Calculations on InTaS2 in R3m with r2SCAN meta-GGA yield a total magnetic moment per atom of 0.00 μB per atom. With r2SCAN+rVV10, we obtain for NaAsSeS in Cc a total magnetic moment per atom of 0.00 μB per atom. With HSE06 hybrid DFT, we obtain for NbCuTl2Se4 in C2 a total magnetic moment per atom of 0.00 μB per atom. With r2SCAN meta-GGA, we obtain for H3OPbI3 in R3c a total magnetic moment per atom of 0.00 μB per atom. Calculations on InSr3N in Pm-3m with DFT-LDA yield a total magnetic moment per atom of 0.00 μB per atom. Calculations on Ir2PuB2C in I4/mmm with r2SCAN meta-GGA (remark: the magnetic order is undecided) yield a total magnetic moment per atom of 0.78 μB per atom. Calculations on CuSr2O2Cl2 in I4/mmm with rev-vdW-DF2 yield a total magnetic moment per atom of 0.00 μB per atom. Calculations on TaGe2 in Fddd with r2SCAN+rVV10 yield a total magnetic moment per atom of 0.00 μB per atom. With r2SCAN+rVV10, we obtain for Y2PbI2 in P-3m1 a total magnetic moment per atom of 0.00 μB per atom. With r2SCAN+rVV10, we obtain for VSnKO4 in P213 a total magnetic moment per atom of 0.00 μB per atom. Calculations on SnTl2F4 in Fmm2 with vdW-DF-cx yield a total magnetic moment per atom of 0.00 μB per atom. Calculations on ordered Rb0.25Li0.75Cl in C2/m with r2SCAN+rVV10 yield a total magnetic moment per atom of 0.00 μB per atom. With r2SCAN+rVV10, we obtain for HgTlBr3 in Pnma a total magnetic moment per atom of 0.00 μB per atom. With r2SCAN meta-GGA, we obtain for BeCuRbSe2 in I-4m2 a total magnetic moment per atom of 0.00 μB per atom. Calculations on PtRb2Cl4 in P4/mmm with r2SCAN meta-GGA yield a total magnetic moment per atom of 0.00 μB per atom. Calculations on delafossite RhAgO2 in R-3m with r2SCAN meta-GGA yield a total magnetic moment per atom of 0.00 μB per atom. Calculations on SnPbNa2F6 in R3 with DFT (PBEsol) yield a total magnetic moment per atom of 0.00 μB per atom. With r2SCAN+rVV10, we obtain for HfInBr3F2 in Cm a total magnetic moment per atom of 0.00 μB per atom. Calculations on YN3H6 in P63 with r2SCAN+D3 yield a total magnetic moment per atom of 0.00 μB per atom. Calculations on Cu2YbSi2 in I4/mmm with r2SCAN meta-GGA yield a total magnetic moment per atom of 0.00 μB per atom. With r2SCAN+rVV10, we obtain for AgCs2SbBr6 in P-3m1 a total magnetic moment per atom of 0.00 μB per atom. Calculations on Ga3AsO6 in P-3 with r2SCAN+D4 yield a total magnetic moment per atom of 0.00 μB per atom. With r2SCAN+rVV10, we obtain for Ba4Sb5Br2 in I4/mmm a total magnetic moment per atom of 0.00 μB per atom. Calculations on SnPbTlTe3 in P3m1 with r2SCAN+rVV10 yield a total magnetic moment per atom of 0.00 μB per atom.